PBEsol ΔSCF on r2SCAN+rVV10 geometries run on a-Ta₂O₅ (4.7 OH/nm²), C atom (bonded to H and 2 C; one of 5 alike) of intact adsorbed aniline, coverage 0.79 per nm² (remark: its lab check passed, but had no case like this; one small patch, and a learned potential made the glass; the surface is metastable, as it has a lower form) finished: BE(C 1s) relative to E_vac of the surface prior to adsorption (single-line experimental calibration) = 289.50 eV
r2SCAN ΔSCF on r2SCAN+rVV10 geometries run on buckled-dimer Si₀.₅Ge₀.₅(100)p(2×2) surface without adsorbates, C atom (in C2H6N; bonded to 3 H and N; one of 2 alike) of reacted HfCp(NMe2)3 (split into C9H17HfN2 (on Ge) and C2H6N (on Si)), coverage 0.82 per nm² (remark: its lab check passed, but had no case like this; one random arrangement of the alloy; other products may be lower) finished: BE(C 1s) relative to E_vac of the surface prior to adsorption (single-line experimental calibration) = 290.26 eV
HSE06 ΔSCF on r2SCAN+rVV10 geometries run on clean m-HfO₂(001), C atom (bonded to 3 H and Al; one of 2 alike) of intact adsorbed AlMe2Cl, coverage 0.95 per nm² (remark: its lab check passed, but had no case like this; the surface is metastable, as it has a lower form; a bond of the surface opens) finished: BE(C 1s) relative to E_vac of the surface prior to adsorption (single-line experimental calibration) = 288.38 eV
HSE06 ΔSCF on r2SCAN+rVV10 geometries run on TiO₂(101) (anatase, clean surface), C atom (bonded to 3 H and Si; one of 3 alike) of intact adsorbed SiHMe3, coverage 0.86 per nm² (remark: its lab check passed, but had no case like this) finished: BE(C 1s) relative to E_vac of the surface prior to adsorption (single-line experimental calibration) = 289.73 eV
HSE06 ΔSCF on r2SCAN+rVV10 geometries run on surface-hydroxylated (0001) α-Al₂O₃ (areal density of bridging OH = 15.3 nm⁻²), C atom (in a molecule with no bond to the surface; bonded to 2 O and C) of intact adsorbed tBuCOOH, coverage 0.73 per nm² (remark: less sure, as electrons probably drifted into a level that the hole pulls down) finished: BE(C 1s) relative to E_vac of the surface prior to adsorption (single-line experimental calibration) = 293.37 eV
HSE06 ΔSCF on r2SCAN+rVV10 geometries run on SiO₂(101) (α-cristobalite, OSiMe3: 2.4 nm⁻², OH: 2.4 nm⁻²), C atom (in a molecule with no bond to the surface; bonded to 3 H and N; one of 6 alike) of intact adsorbed SiH(NMe2)3, coverage 0.61 per nm² (remark: its lab check passed, but had no case like this; one of several forms of this termination) finished: BE(C 1s) relative to E_vac of the surface prior to adsorption (single-line experimental calibration) = 290.34 eV
r2SCAN ΔSCF on r2SCAN+rVV10 geometries run on β-Si3N4(0001) with 6.0 NH2 and 6.0 NH per nm², C atom (in C6H14O3V; bonded to 3 H and C; one of 4 alike) of the adsorbed product of the step N-H* + VO(OiPr)3 → N-VO(OiPr)2* + iPrOH, coverage 0.67 per nm² (remark: its lab check passed, but had no case like this; the product may have lower forms) finished: BE(C 1s) relative to E_vac of the surface prior to adsorption (single-line experimental calibration) = 289.24 eV
RPBE ΔSCF on r2SCAN+rVV10 geometries run on (2×2)-O_hcp/Ru(0001) at θ_O = 0.25, C atom (bonded to 3 C and Hf; one of 2 alike) of intact adsorbed Hf(MeCp)2Me(OMe), coverage 0.57 per nm² (remark: its lab check passed, but had no case like this; at best metastable, as a reacted form is lower) finished: C 1s binding energy (referenced to the Fermi level, calibrated to one measured line) = 284.65 eV
PBEsol ΔSCF on r2SCAN+rVV10 geometries run on unfunctionalized (10-10) face of ZnO in the wurtzite structure, C atom (in C2H5S; bonded to 3 H and C) of reacted EtSH (split into C2H5S (on Zn) and H (on O)), coverage 0.75 per nm² (remark: its lab check passed, but had no case like this; other products may be lower) finished: BE(C 1s) relative to E_vac of the surface prior to adsorption (single-line experimental calibration) = 289.82 eV
r2SCAN ΔSCF on r2SCAN+rVV10 geometries run on Ir(111) surface with a 1/4 ML (2×2) oxygen overlayer in fcc hollow sites, C atom (in C7H9Ru; bonded to 3 C and Ru) of the adsorbed product of the step Ru(EtCp)2 → Ru(EtCp)* + EtCp*, coverage 0.98 per nm² (remark: its lab check passed, but had no case like this; the product may have lower forms) finished: C 1s binding energy (referenced to the Fermi level, calibrated to one measured line) = 284.66 eV
PBEsol ΔSCF on r2SCAN+rVV10 geometries run on bare C54-TiSi2(001), C atom (bonded to 3 H and N; one of 4 alike) of intact adsorbed Hf(NEtMe)4, coverage 0.64 per nm² (remark: its lab check passed, but had no case like this; the thin slab distorts; the surface is metastable, as it has a lower form) finished: C 1s binding energy (referenced to the Fermi level, calibrated to one measured line) = 285.51 eV
r2SCAN ΔSCF run on monoclinic HfO2(010) between Pt(111) electrodes, added C atom (bonded to 3 Pt at 1.98 to 2.06 Å and 2 Hf at 2.38 to 2.66 Å; 1.3 Å outside the electrode's outer plane) at C on O's site (1.3 Å outside the electrode's outer plane) in a stack (remark: atoms' shifts narrowly missed their lab check; one small model of the interface; atoms move off their sites; the oxide's binding energies are probably too high) finished: C 1s BE (vs. E_F, calibrated to one measured line) = 283.64 eV
PBEsol ΔSCF on r2SCAN+rVV10 geometries run on bare Cu(111), C atom (bonded to 3 H and N; one of 6 alike) of intact adsorbed P(NMe2)3, coverage 1.14 per nm² (remark: its lab check passed, but had no case like this; the hole is probably overscreened in this small cell) finished: C 1s binding energy (referenced to the Fermi level, calibrated to one measured line) = 285.55 eV
r2SCAN ΔSCF on r2SCAN+rVV10 geometries run on bare GaN(10-10) surface, C atom (in C4H13N2Si; bonded to 3 H and N; C-N 1.49 Å; one of 2 alike) of reacted SiH(NMe2)3 (split into C4H13N2Si (on Ga and N) and C2H6N (on Ga)), coverage 1.01 per nm² (remark: its lab check passed, but had no case like this; other products may be lower) finished: BE(C 1s) relative to E_vac of the surface prior to adsorption (single-line experimental calibration) = 291.06 eV
r2SCAN ΔSCF on r2SCAN+rVV10 geometries run on hexagonal La₂O₃(0001) hydroxylated to 10.0 OH groups/nm², C atom (in C9H24HfN3; bonded to 3 H and C; one of 3 alike) of the adsorbed product of the step O-H* + Hf(NEtMe)4 → O-Hf(NEtMe)3* + HNEtMe, coverage 0.83 per nm² (remark: its lab check passed, but had no case like this; one of several forms of this termination; the surface is metastable, as it has a lower form; the product may have lower forms; a little less sure, as it converged slowly) finished: BE(C 1s) relative to E_vac of the surface prior to adsorption (single-line experimental calibration) = 288.85 eV
PBEsol ΔSCF on r2SCAN+rVV10 geometries run on (2×1)-reconstructed Si(100) surface with one Si–OH and one Si–H per dimer, all Si–OH on the same side of the row, C atom (in CH2; bonded to 2 H, and to 2 Si of the surface) of reacted CH2 (inserted into a surface Si-Si bond), coverage 0.85 per nm² (remark: the surface is metastable, as it has a lower form; other products may be lower) finished: BE(C 1s) relative to E_vac of the surface prior to adsorption (single-line experimental calibration) = 288.15 eV
HSE06 ΔSCF on r2SCAN+rVV10 geometries run on OH-terminated m-ZrO₂(-111) (4.5 bridging OH nm⁻²), C atom (bonded to 2 H and 2 C; one of 2 alike) of intact adsorbed butanal, coverage 0.75 per nm² (remark: its lab check passed, but had no case like this; a bond of the surface opens) finished: BE(C 1s) relative to E_vac of the surface prior to adsorption (single-line experimental calibration) = 289.72 eV
RPBE ΔSCF on r2SCAN+rVV10 geometries run on 0.5 ML O(3-fold hollow)/Mo(110)-(2×1), C atom (in C4H10O3P; bonded to 2 H, C and P) of reacted BuPO3H2 (split into C4H10O3P (on Mo) and H (on O)), coverage 0.55 per nm² (remark: its lab check passed, but had no case like this; other products may be lower) finished: C 1s binding energy (referenced to the Fermi level, calibrated to one measured line) = 285.35 eV
HSE06 ΔSCF on r2SCAN+rVV10 geometries run on β-Ga₂O₃ (010) surface without adsorbates, C atom (bonded to 3 F and C; C-F 1.32 to 1.41 Å, C-C 1.50 Å) of intact adsorbed hexafluoroacetylacetone (enol), coverage 0.73 per nm² (remark: its lab check passed, but had no case like this; the surface is metastable, as it has a lower form; at best metastable, as a reacted form is lower; a bond of the surface opens; less sure, as electrons probably drifted into a level that the hole pulls down) finished: BE(C 1s) relative to E_vac of the surface prior to adsorption (single-line experimental calibration) = 298.94 eV
PBEsol ΔSCF on r2SCAN+rVV10 geometries run on OH-terminated MgO(111) with a bridging OH density of 13.1 nm⁻², C atom (bonded to 3 H and In; one of 3 alike) of intact adsorbed InMe3, coverage 1.09 per nm² (remark: its lab check passed, but had no case like this) finished: BE(C 1s) relative to E_vac of the surface prior to adsorption (single-line experimental calibration) = 287.00 eV
PBEsol ΔSCF on r2SCAN+rVV10 geometries run on Pt(111) surface with a 1/4 ML (2×2) oxygen overlayer in fcc hollow sites, C atom (in C5H5; bonded to H and 2 C; one of 2 alike) of the adsorbed product of the step RuCp2 → Ru(C5H5)* + C5H5*, coverage 0.94 per nm² (remark: its lab check passed, but had no case like this; the program warned about the relaxation's electronic state; the product may have lower forms) finished: C 1s binding energy (referenced to the Fermi level, calibrated to one measured line) = 283.56 eV
r2SCAN ΔSCF on r2SCAN+rVV10 geometries run on fluorinated bixbyite Y2O3(111), with 3.1 bridging F per nm², C atom (in C5H7O2; bonded to 3 H and C; one of 2 alike) of reacted acetylacetone (enol) (split into C5H7O2 (on Y) and H (on O)), coverage 0.52 per nm² (remark: its lab check passed, but had no case like this; other products may be lower) finished: BE(C 1s) relative to E_vac of the surface prior to adsorption (single-line experimental calibration) = 290.03 eV
RPBE ΔSCF on r2SCAN+rVV10 geometries run on pristine Al(111), C atom (in C4H10Ga; bonded to 3 H and C; one of 2 alike) of reacted GaEt3 (split into C4H10Ga (on Al) and C2H5 (on Al)), coverage 0.91 per nm² (remark: its lab check passed, but had no case like this; other products may be lower) finished: C 1s binding energy (referenced to the Fermi level, calibrated to one measured line) = 284.75 eV
PBEsol ΔSCF on r2SCAN+rVV10 geometries run on clean Ge(100)-p(2×2) with buckled dimers, C atom (bonded to H and 2 C, and to Ge of the surface) of intact adsorbed pyrrole, coverage 0.78 per nm² finished: BE(C 1s) relative to E_vac of the surface prior to adsorption (single-line experimental calibration) = 289.82 eV